Computed values

hydroxylated (101) face of α-cristobalite (SiO₂) bearing 4.9 Q³ silanols per nm², etch step (*O)3SiF + HF(g) → (*O)2SiF2 + *OH (HF breaking the Si-O back bond; biaxially strained by +4%), 1.76 nm² cell
functional: transition-state theory on r²SCAN+rVV10
remark: this method missed its lab check on barriers; a higher saddle may lie on the way
log base 10 of the number of barrier crossings per second per open site from the gas at 250 °C and 1 Torr: -4.9
log base 10 of the number of barrier crossings per second per open site from the gas at 600 °C and 1 Torr: -1.9
decadic logarithm of the barrier-crossing rate constant in s⁻¹ from the adsorbed state at 25 °C: -13.0
decadic logarithm of the barrier-crossing rate constant in s⁻¹ from the adsorbed state at 250 °C: -2.0
decadic logarithm of the barrier-crossing rate constant in s⁻¹ from the adsorbed state at 600 °C: 3.8

Rh in Fm3̄m, kink in the [11̄0]-directed step bounding the (110) terrace, unreconstructed, from the vicinal (10 11 -2) surface with kinks 10.7 Å apart and terraces 9.9 Å wide, mean over the Rh atoms with 11 neighbours within 3.20 Å
functional: GGA-PBEsol
displacement u⊥ from the bulk lattice site (normal to the vicinal plane, positive outwards): 0.03 angstrom
average bond length change relative to bulk: -0.4 %
occupied d-band center relative to the Fermi level: -3.00 eV

protonolysis reaction TaCl₄F(g) + HF(g) → TaCl₃F₂(g) + HCl(g)
functional: r²SCAN-D4//ωB97X-D3(BJ)
remark: the same calculation in ωB97M-V missed its lab check on activation energies
activation enthalpy at 298 K relative to the separated reactants on the singlet surface: -22.3 kJ/mol

amorphous In-Zn oxide (In:Zn = 2:1), In atom (bonded to 6 O; 3.61 Å from the defect) at two interstitial H from a split H2 (charge 0; as one H on metal and a hydroxyl; the metals nearest to either H are Zn at 1.6 Å, Zn at 2.4 Å, In at 2.5 Å, Zn at 2.6 Å and In at 2.7 Å)
functional: LAK on r²SCAN geometries
remark: such values missed their lab check, which had only other elements; a learned potential made the glass
C_Q (e²qQ/h) of ¹¹⁵In: -190 MHz

a-In-Ga-O (cation ratio In:Ga = 2:1), O atom (bonded to 3 In and 1 Ga; 3.24 Å from the defect) at an O vacancy (charge 0; the missing O was bonded to 2 In and 1 Ga; nearest metals Ga at 1.6 Å, In at 2.0 Å, In at 2.6 Å, In at 3.1 Å and In at 3.4 Å)
functional: HSE06 on r²SCAN geometries
remark: such values missed their lab check; a learned potential made the glass
C_Q(¹⁷O): 1.97 MHz

interstitial Ga near the interface of amorphous HfO2 on amorphous In3GaZn2O8, 0.0 Å into the amorphous In3GaZn2O8 from interface 2, bonded to 4 O at charge +3, bonded to 1 Ga + 3 O at charge +1
functional: HSE
remark: one site in one model; this method missed its lab check
isotropic part of the 69Ga hyperfine tensor at the atom with the largest spin, charge state +2: 3461.0 MHz

ferroelectric orthorhombic (Pca2_1) Hf₀.₅Zr₀.₅O₂(001) sandwiched between RuAl(110) electrodes under short-circuit conditions, 8 cation planes thick, ordered alloy, CsCl-type RuAl strained to fit the film, abrupt single-domain model, polarization counted from cubic fluorite, with 1/2 O added and 1/2 H added for each outermost cation at its top interface, polarized away from the top interface, planes counted from the interface that the polarization points away from
functional: r²SCAN+rVV10
remark: not checked against measurements
PDOS of cation plane 7 at the Fermi level: 0.0052 per eV per cation
PDOS of cation plane 8 at the Fermi level: 0.094 per eV per cation

InP in P63mc, wurtzite structure, in tension along [2-1-10], other stresses relaxed
functional: r²SCAN
remark: not checked against measurements
ε_eng at peak tensile stress: 25 %